DFT results

formula  space group  measured  theory  remark  formation energy from the elements [eV/atom]
Hf2SSe3  Pm  -  DFT-LDA  doubtful: it includes the strain energy of another functional's geometry  -1.4
TiZrHf2Se8  C2/m, No. 12  -  BEEF-vdW  doubtful: it includes the strain energy of another functional's geometry  -1.2
Co5Al4Si  P4/mmm  -  HSE  doubtful  -0.5
TiCu3  Pmmn  -  HSE  doubtful: it includes the strain energy of another functional's geometry  0.0
potassium hexafluoroosmate(V)  R-3, No. 148  -  DFT-LDA  -  -2.3
Co4VTi  F-43m, No. 216  -  r2SCAN-L  doubtful: it includes the strain energy of another functional's geometry  -0.1
Ir4LaCaAs4  P4/mmm, No. 123  -  vdW-DF-cx  doubtful: it includes the strain energy of another functional's geometry  -0.5
C10H8As3O6V  C2, No. 5  -  r2SCAN+D3(BJ)-ATM  -  -0.2
Al5Zn3Sr2  P-4m2, No. 115  -  LAK  doubtful: it includes the strain energy of another functional's geometry  -0.3
rutile (titanium dioxide)  -  formation enthalpy -945 kJ/mol (rutile, 298 K)  GGA-PBEsol  -  -3.1
Co2Ga3  P-3m1  -  MS0  doubtful: it includes the strain energy of another functional's geometry  -0.3
Sn3Se3S2Te  Cm  -  r2SCAN+D3(BJ)  -  -0.4
RhIr2Nb  Cmcm, No. 63  -  MACE-MPA-0 (machine-learned potential)  -  -0.5
Al3BN4  P-6m2, No. 187  -  DFT-LDA  doubtful: it includes the strain energy of another functional's geometry  -1.1
PbMg2O4  C2/m, No. 12  -  MACE-MPA-0+D3(BJ) (machine-learned potential)  -  -2.1
Ga6O  R-3m, No. 166  -  DFT-LDA  doubtful: it includes the strain energy of another functional's geometry  -0.4
Sn2TaS6  C2/m, No. 12  -  DFT-LDA  doubtful: it includes the strain energy of another functional's geometry  -0.7
CsLaCdSe3  Cmcm  -  HSE  doubtful: it includes the strain energy of another functional's geometry  -1.6
Sc2Na2As2O  I4/mmm, No. 139  -  HSE  doubtful: it includes the strain energy of another functional's geometry  -1.7
CuLuO3  Pm-3m, No. 221  -  r²SCAN  -  -2.0
Cu2LaMg  Fm-3m, No. 225  -  PET-OMat-S (machine-learned potential)  -  -0.2
BaCu2P2  P4/nmm  -  GGA-PBEsol  -  -0.6
CuRu3Y2  R-3m, No. 166  -  WC  doubtful: it includes the strain energy of another functional's geometry  -0.3
Ti3HfSi2Ge2  Pm, No. 6  -  LAK  doubtful: it includes the strain energy of another functional's geometry  -0.6
Ni2Rh5  I4/mmm, No. 139  -  r²SCAN  doubtful: it includes the strain energy of another functional's geometry  0.0
IrNaCs2O6  Fm-3m, No. 225  -  r²SCAN  -  -1.1
IrPdGe2Si2  R-3m  -  r²SCAN  -  -0.2
Al2PtRh  P4/mmm, No. 123  -  vdW-DF  -  -1.0
Ta2NbVC3  Cm  -  GGA-PBEsol  -  -0.7
FeRu2Co  P4/mmm, No. 123  -  GGA-PBEsol  -  0.1
Ta3PbC  Cmcm  -  GGA-PBEsol  -  -0.1
CdLi5  P-62m  -  vdW-DF2  doubtful: it includes the strain energy of another functional's geometry  -0.2